Crystal; Space group; Theory; Remark; Elastic Debye temperature [K]
Sc8Te7Se5; Pm; PET-MAD-S 1.6 (machine-learned potential); -; 243.9
Mg2SeS; No. 42; HSE06; -; 230.9
Rb2CdF4; No. 139; PBEsol; -; 240.6
IrRh2Pt; No. 123; PBEsol; -; 426.2
LaAuGa2; No. 63; r²SCAN; -; 256.8
Tl4C2Se5S; P1; PET-OMat-S (machine-learned potential); doubtful: it relaxed to a cell whose proportions differ from the given one's by over 8%; 73.36
CsRbTlSb; No. 44; r²SCAN; -; 105.3
ScRhCu2; I4/mmm; PBEsol; -; 390.4
Ba2CP2Br2; C2/m; PET-MAD-S 1.6 (machine-learned potential); -; 165.1
Ca4As7P; Cm; r²SCAN; -; 318.4
KFeAgF6; No. 5; PBEsol; -; 223.6
RuBC; No. 38; r²SCAN; -; 745.6
SrRhO6I; No. 149; PBEsol; -; 400.4
BaAlGa3O7; P63; r²SCAN; -; 540.2
InGa2Sb3; Cmc21; MACE-MPA-0 (machine-learned potential); -; 219.6
Fe3Ni2Cu; No. 5; PET-OMat-S (machine-learned potential); -; 394.1
CaPdAgZn; No. 160; PBEsol; -; 240.6
IrAg2Zn6; No. 12; SevenNet-l3i5 (machine-learned potential); -; 186.1
Cd5SeTe4; No. 119; PBEsol; -; 164.1
CdZr3; No. 69; PBEsol; -; 297.4
Sc6N5; No. 12; PBEsol; -; 811.5
In2AlNAs2; No. 156; PBEsol; -; 281.4
CdCa4O5; No. 12; SevenNet-l3i5 (machine-learned potential); -; 522.9
Ti2TaP; No. 63; PBEsol; -; 453.2